Ta(NH3)Cp(CO)4 adsorbed on N-terminated ε-TaN(10-11) by rev-vdW-DF2 (remark: this method missed its lab check) → formation energy (against Ta(s), CH4(g), H2O(g), NH3(g) and H2(g)) 8.62 eV
Ni(Me-amd) adsorbed on Al-terminated NiAl(100), Me-amd: N,N'-dimethylacetamidinate by optB88-vdW//rev-vdW-DF2 (remark: the same calculation in rev-vdW-DF2 missed its lab check) → formation energy (against Ni(s), CH4(g), NH3(g) and H2(g)) 1.36 eV
Ti(CH2) adsorbed on Si/Ti-terminated Ti5Si3(0001) by RPBE//rev-vdW-DF2 (remark: the same calculation in rev-vdW-DF2 missed its lab check; the program warned about an electronic state) → formation energy (against Ti(s), CH4(g) and H2(g)) 0.76 eV
near-interface oxygen interstitial in SiO2/Si(001) model 3, 2.4 Å into amorphous SiO2 from interface 1, bonded to 2 Si at charge 0 and to 2 Si at charge -2, EF at the Si VBM, O2 molecule reference by hybrid DFT (HSE06) (remark: one site in one model; the defect moves or rebonds away from this site; not checked against measurements) → formation energy (charge 0) 1.26 eV
CH2CH2OH on CH2CHCH2-precovered Ir(111) (2.9 CH2CHCH2/nm²), slab cell with a surface area of 1.03 nm² by optB88-vdW//rev-vdW-DF2 (remark: the same calculation in rev-vdW-DF2 missed its lab check on clean surfaces) → formation energy (against CH4(g), H2O(g) and H2(g)) 1.56 eV, change in adsorption energy from the clean surface (positive if weaker) 0.43 eV
SiH3SiH2 adsorbed on the Si-terminated TaSi2(10-12) surface pre-covered by 9.2 Cl nm⁻², slab cell with a surface area of 1.53 nm² by RPBE//rev-vdW-DF2 (remark: the same calculation in rev-vdW-DF2 missed its lab check on clean surfaces; the surface itself rearranges; the layer rearranges into a higher form than its reference, and a lower one may exist; the layer has a lower arrangement that the search missed; may include a further rebuilding of the surface; the layer is metastable) → formation energy (against SiH4(g) and H2(g)) 1.62 eV
near-interface W_Ga in an a-Al2O3/a-InGa3Zn2O8 stack, 0.6 Å into the amorphous InGa3Zn2O8 from interface 1, at a site bonded to 4 O, Fermi level at the VBM of amorphous InGa3Zn2O8, against bcc W and α-Ga by DFT (r2SCAN) (remark: one site in one model; includes a wider rearrangement of the stack; not converged with the cell's size; not checked against measurements) → formation energy (charge +2) -3.31 eV
amorphous indium gallium zinc oxide (In:Ga:Zn = 3:2:1 in atomic ratio) with interstitial fluorine, site where it relaxes to a fluoride ion in the -1 charge state, F coordinated to two Zn (2.06, 2.16 Å) and one In (2.58 Å), Fermi level at the CBM, referenced to ½F2 by hybrid DFT (HSE06) (remark: a learned potential made the glass; not checked against measurements; one site in one model; includes a lasting rearrangement of the glass) → formation energy (charge -1) -3.34 eV
cyclo[C(CH2CH3)(SiI2)CHCHCHCH](ads) on CoSi2(110), Co/Si-terminated by RPBE//rev-vdW-DF2 (remark: the same calculation in rev-vdW-DF2 missed its lab check; some starts fell apart, so it may be short-lived) → formation energy (against CH4(g), SiH4(g), HI(g) and H2(g)) 6.80 eV
HCO adsorbed on Mo(110) precovered with 2.7 N(CH3)2 per nm², 1.12 nm² cell by r2SCAN+rVV10//rev-vdW-DF2 (remark: the same calculation in rev-vdW-DF2 missed its lab check on clean surfaces) → formation energy (against CH4(g), H2O(g) and H2(g)) 0.22 eV, change in adsorption energy from the clean surface (positive if weaker) -0.03 eV
cyclo[CH2CH2CH2CH2CH] adsorbed on Al/Cu-terminated θ-CuAl2(101) by RPBE//rev-vdW-DF2 (remark: the same calculation in rev-vdW-DF2 missed its lab check) → formation energy (against CH4(g) and H2(g)) 4.96 eV
adsorbed Rh(CH2CHCH2)(CO) on Rh(100) by optB88-vdW//rev-vdW-DF2 (remark: the same calculation in rev-vdW-DF2 missed its lab check) → formation energy (against Rh(s), CH4(g), H2O(g) and H2(g)) 3.02 eV
N on O's site in amorphous In-Ga oxide (In:Ga = 1:5), at an O site originally bonded to Ga at 1.86 Å, Ga at 1.89 Å, In at 2.08 Å, Fermi level at the conduction band minimum, against ½N2 and ½O2 by DFT (r2SCAN) (remark: a learned potential made the glass; not checked against measurements, and a related check on crystals missed; a single hole may be bound too weakly; one site in one model) → formation energy (charge 0) 4.51 eV
AlH(CH3) adsorbed on the Al-terminated Al3Ti(110) surface pre-covered by 10.0 Cl nm⁻², slab cell with a surface area of 1.4 nm² by rev-vdW-DF2 (remark: this method missed its lab check on clean surfaces; the surface itself rearranges; the layer rearranges into a lower form than its reference; an adsorbed state may be short-lived; may include a further rebuilding of the surface) → formation energy (against Al(s) and CH4(g)) 0.18 eV
interstitial O in amorphous In-Ga-Zn oxide (In:Ga:Zn = 3:1:1), at a site where it rests at charge 0 as a peroxide ion, with O bonded to Zn at 2.00 Å, In at 2.19 Å, In at 2.21 Å, and O bonded to In at 2.33 Å, In at 2.42 Å, Zn at 2.50 Å, In at 2.55 Å, Fermi level at the conduction band minimum, against ½O2 by hybrid DFT (HSE06) (remark: a learned potential made the glass; not checked against measurements, and a related check on crystals missed; one site in one model; includes a lasting rearrangement of the glass) → formation energy (charge -2) -0.39 eV
atomic H on tetragonal-phase WSi2(112), Si termination, precovered by 4.0 N(CH3)2 groups per nm², slab cell with a surface area of 1.24 nm² by optB88-vdW//rev-vdW-DF2 (remark: the same calculation in rev-vdW-DF2 missed its lab check on clean surfaces) → formation energy (against H2(g)) -0.49 eV, change in adsorption energy from the clean surface (positive if weaker) 0.09 eV